DFT results

Formula; Space group; System; Method; Remark; Result
W substituting for Ru at the Σ3 (112)[1-10] symmetric tilt grain boundary in CsCl-type RuAl; -; areal solute density 4.59 atoms/nm²; PBEsol + Landauer transport; "the same calculation in r2SCAN missed its lab check on pure metals' clean boundaries; the solute changed the boundary's structure; may not be converged"; "excess specific resistance relative to the clean boundary 0.773 fΩ m²; area-normalized resistance 1.40 fΩ m²; mean electron reflectivity 65.6 %; specific Landauer conductance (per unit area) 0.4703 ×10¹⁵ S/m²"
breaking of the Si-N bond by H2F3⁻(aq) in SiN_x modeled as the cluster Si(OH)3-NHSiH3; -; associative pathway, 3 additional explicit waters, etchant concentration 1 mol/L; PBE0-D3(BJ)/SMD//B3LYP-D4; this method missed its lab check; "free energy of the pre-reaction complex with respect to the isolated reactants at 25 °C 3.1 kJ mol⁻¹; G_rel of the 1st TS (forming Si–F bond, 25 °C, zero at separated reactants) 56.6 kJ mol⁻¹; G(adduct intermediate) − G(separated reactants) at 25 °C -2.3 kJ mol⁻¹; Gibbs free energy change ΔG on going from the separated reactants to the second TS (Si–N scission) at 25 °C 2.5 kJ mol⁻¹; ΔG(separated reactants → product complex) at 25 °C -43.9 kJ mol⁻¹"
α-quartz SiO2; P3221; F on O's site next to a vacancy of Si, charge +1, C1 symmetry, local vibrational mode: the highest of 2 found about its light atoms, an asymmetric O-O-Si stretch, in a phonon gap; r2SCAN meta-GGA; "its lab check passed, but had no case like this; further local modes may be missing"; "harmonic vibrational frequency 970 cm^-1; harmonic mode frequency ω (72-site supercell, Brillouin zone sampled at one point) 916 cm^-1; ¹⁸O-labelled mode wavenumber in the harmonic approximation (label replacing the ¹⁶O of the defect) 949 cm^-1"
gaseous SbF2⁻; -; singlet, anion of: antimony difluoride; ωB97X-D3(BJ); -; ZPE 0.075 eV